- Cu at the Σ7 (321)[-111] symmetric tilt grain boundary in fcc Rh, one solute atom per 0.81 nm²: r2SCAN meta-GGA (remark: not checked against measurements; the host has moments that may be an artifact) free surface segregation energy E_seg (bulk Rh substitutional reference, most stable site on either fracture surface, exothermic negative) -0.73 eV
- Cl at the Rh(111)/β-Si₃N₄(0001) coincidence interface, one solute atom per 1.56 nm², with Si₃N₄ strained 2% and 2% to fit a 25:3 surface-cell match at 30° rotation: r2SCAN meta-GGA (remark: not checked against measurements; an idealized interface, with no sites tried inside the Si3N4; the host has moments that may be an artifact; may not be fully relaxed) ΔE_seg (free surface) for a solute moving from a bulk Rh substitutional site onto the Rh fracture surface, negative if bound -5.01 eV
- F at the Rh(111)/TiN(111) coincidence interface with N-terminated TiN, one solute atom per 1.00 nm², with TiN strained -0.4% and -0.4% to fit a 16:13 surface-cell match at 13.9° rotation: r2SCAN meta-GGA (remark: not checked against measurements; an idealized interface, with no sites tried inside the TiN; a lower, rearranged form isn't counted; the host has moments that may be an artifact) free-surface segregation energy of a solute from a substitutional site in bulk Rh to the TiN fracture surface (negative if bound) -4.97 eV
- Al at the coincidence interface of Rh(111) with bcc Ta(110), one solute atom per 0.75 nm², matched at 6:5 surface cells, rotated by 19.5°, Ta strained by -0.4% and -2.4%: r2SCAN meta-GGA (remark: not checked against measurements; an idealized interface, with no sites tried inside the Ta; the host has moments that may be an artifact; the conductor would break within itself first) surface segregation energy of the solute at the Ta fracture surface relative to a substitutional site in bulk Rh (negative = favorable) 1.87 eV